{"formula": "PrTaO4", "sg": "P21/c", "xc": "DFT-HSE06", "remark": "4f levels left out", "theoretical direct gap E_g^dir [eV]": 5.34}